According to r2SCAN, the (11-20) surface of trigonal ordered Sr0.5Ca0.5AuZn (space group P-3m1) (11.3 Å thin film) has a density of states within about 0.2 eV of the Fermi energy of 0.531 states/eV per atom. According to HSE12, the (010) surface of Y2PdGe (space group Amm2) (7.7 Å film) has a density of states within about 0.2 eV of the Fermi energy of 0.347 states/eV per atom. According to PBEsol, the (100) surface of tetragonal PtCu3 (space group I4/mmm) (7.4 Å thin film) has a density of states within about 0.2 eV of the Fermi energy of 0.408 states/eV per atom. According to HSE12, tetragonal La5AgIn4 (space group P4/mmm) has a density of states within about 0.2 eV of the Fermi energy of 0.500 states/eV per atom. At the r2SCAN level, tetragonal Y5PdIn4 (space group P4/mmm) shows a density of states within about 0.2 eV of the Fermi energy of 0.516 states/eV per atom. At the MS1 level, the (100) surface of orthorhombic Sc2Si3 (space group Fdd2) (6.7 Å thin film) shows a density of states within about 0.2 eV of the Fermi energy of 0.439 states/eV per atom. According to PBEsol, tetragonal Zr2AuGe2 (space group P4/mbm) has a density of states within about 0.2 eV of the Fermi energy of 0.380 states/eV per atom. According to PBEsol, the (100) surface of tetragonal YMnPdSi2 (space group I-4m2) (8.0 Å thin film) (remark: doubtful) has a density of states within about 0.2 eV of the Fermi energy of 0.732 states/eV per atom, a degree of spin polarisation around E_F of -1.86 % and a highest spin magnetic moment among all atomic sites of 3.110 Bohr magnetons. According to HSEsol, the (100) surface of tetragonal BaMg2PtAu (space group I4mm) (6.6 Å thin film) (remark: doubtful) has a density of states within about 0.2 eV of the Fermi energy of 0.230 states/eV per atom. At the SOGGA level, the (110) surface of Mg4ScSe5 (space group I4/mmm) (10.8 Å film) shows a density of states within about 0.2 eV of the Fermi energy of 0.316 states/eV per atom. At the PBEsol level, a film, in (10-10) orientation, of Y3NiIn5 (approximately 13 Å thick, indexed in the ordered unit cell, with Tl on the outermost In sites) shows a density of states within about 0.2 eV of the Fermi energy of 0.548 states/eV per atom. According to HSE06, the (110) surface of cubic WCrFeAl (space group F-43m) (4.1 Å thin film) has a density of states within about 0.2 eV of the Fermi energy of 0.521 states/eV per atom, a degree of spin polarisation around E_F of 53.17 % and a highest spin magnetic moment among all atomic sites of 3.238 Bohr magnetons.